Simulation summary

Crystal & Symmetry & Case & Method & Remark & Result \\
\hline
Co5Pt3Ni6 & #156 & Cu_Ni defect (site 6 of 6), 16.7% Cu & PBEsol+DMFT & - & largest local d moment surviving at long times in the paramagnet 1.315 Bohr magnetons; max. instantaneous d moment 1.800 Bohr magnetons \\
ScFe6Ge6 & #191 & - & PBEsol+DMFT & not the ground state & largest local d moment surviving at long times in the paramagnet 1.187 Bohr magnetons; max. instantaneous d moment 2.028 Bohr magnetons; mass enhancement m*/m 2.809 \\
CrFe3Ir4 & #139 & - & PBEsol+DMFT & - & largest local d moment surviving at long times in the paramagnet 1.229 Bohr magnetons; max. instantaneous d moment 2.173 Bohr magnetons; mass enhancement m*/m 1.951 \\
macedonite (PbTiO3) & - & Ru_Ti defect, 1 in 8 & PBEsol+DMFT & - & largest local d moment surviving at long times in the paramagnet 1.602 Bohr magnetons; max. instantaneous d moment 1.993 Bohr magnetons \\
VSn3S6Se2 & #10 & - & PBEsol+DMFT & - & largest local d moment surviving at long times in the paramagnet 0.981 Bohr magnetons; max. instantaneous d moment 1.937 Bohr magnetons \\
hexagonal Ti3Sn & - & - & PBEsol+DMFT & - & largest local d moment surviving at long times in the paramagnet 0.265 Bohr magnetons; max. instantaneous d moment 1.692 Bohr magnetons \\
TiF3 & Pm-3m & Cl substituting for F, 1 in 24 & PBEsol+DMFT & - & largest local d moment surviving at long times in the paramagnet 0.976 Bohr magnetons; max. instantaneous d moment 1.239 Bohr magnetons \\
SrRuCoO6 & P312 & neutral F interstitial, 27-atom cell & PBEsol+DMFT & - & largest local d moment surviving at long times in the paramagnet 0.745 Bohr magnetons; max. instantaneous d moment 1.804 Bohr magnetons \\
Sr2TaNbO6 & #123 & neutral V_Ta defect, 40-atom cell & PBEsol+DMFT & - & largest local d moment surviving at long times in the paramagnet 0.197 Bohr magnetons; max. instantaneous d moment 1.450 Bohr magnetons \\
BaLaTi2O6 & #123 & Sr_Ba defect, 1 in 4 & PBEsol+DMFT & - & largest local d moment surviving at long times in the paramagnet 0.175 Bohr magnetons; max. instantaneous d moment 1.260 Bohr magnetons \\
RbCrSe2 & #160 & neutral V_Se defect (site 1 of 2), 28-atom cell & PBEsol+DMFT & - & largest local d moment surviving at long times in the paramagnet 3.800 Bohr magnetons; max. instantaneous d moment 3.934 Bohr magnetons \\
SrLaCo & #63 & (100) surface plane, 7.8 Å film & PBEsol+DMFT & - & largest local d moment surviving at long times in the paramagnet 0.332 Bohr magnetons; max. instantaneous d moment 1.445 Bohr magnetons; mass enhancement m*/m 1.309 \\
Ba2Ru3O10 & #12 & - & PBEsol+DMFT & - & largest local d moment surviving at long times in the paramagnet 0.543 Bohr magnetons; max. instantaneous d moment 1.741 Bohr magnetons; mass enhancement m*/m 1.501 \\
FePd9Ag2 & P4/mmm & - & PBEsol+DMFT & - & largest local d moment surviving at long times in the paramagnet 3.141 Bohr magnetons; max. instantaneous d moment 3.237 Bohr magnetons \\
ScCr2AlS6 & #146 & Cd_Al defect, 1 in 4 & PBEsol+DMFT & - & largest local d moment surviving at long times in the paramagnet 3.091 Bohr magnetons; max. instantaneous d moment 3.309 Bohr magnetons \\
Co3Pd & #139 & (100) surface plane, 3.6 Å film & PBEsol+DMFT & - & largest local d moment surviving at long times in the paramagnet 1.813 Bohr magnetons; max. instantaneous d moment 1.937 Bohr magnetons \\
Ti2Pd5Cu & #139 & - & PBEsol+DMFT & - & largest local d moment surviving at long times in the paramagnet 0.502 Bohr magnetons; max. instantaneous d moment 1.650 Bohr magnetons; mass enhancement m*/m 1.391 \\
MnGe & #191 & (10-10) surface plane, 15.9 Å film & PBEsol+DMFT & - & largest local d moment surviving at long times in the paramagnet 2.570 Bohr magnetons; max. instantaneous d moment 3.002 Bohr magnetons \\
InCrO2 & #166 & Co_Cr defect, 1 in 7 & PBEsol+DMFT & - & largest local d moment surviving at long times in the paramagnet 2.919 Bohr magnetons; max. instantaneous d moment 3.064 Bohr magnetons \\
Mn2FeInN & #123 & - & PBEsol+DMFT & - & largest local d moment surviving at long times in the paramagnet 3.080 Bohr magnetons; max. instantaneous d moment 3.352 Bohr magnetons \\
Ru6RhAl7 & #123 & - & PBEsol+DMFT & - & largest local d moment surviving at long times in the paramagnet 0.134 Bohr magnetons; max. instantaneous d moment 1.407 Bohr magnetons \\
RuCoPbO6 & #149 & - & PBEsol+DMFT & - & largest local d moment surviving at long times in the paramagnet 1.158 Bohr magnetons; max. instantaneous d moment 1.977 Bohr magnetons \\
TaCo2Al & Fm-3m & Sb substituting for Ta, 1 in 8 & PBEsol+DMFT & - & largest local d moment surviving at long times in the paramagnet 0.512 Bohr magnetons; max. instantaneous d moment 1.463 Bohr magnetons \\
ZrVPt6 & #123 & neutral v_Pt defect (next to 8 Pt, 2 V and 2 Zr), 32-atom cell & PBEsol+DMFT & - & largest local d moment surviving at long times in the paramagnet 1.650 Bohr magnetons; max. instantaneous d moment 2.342 Bohr magnetons \\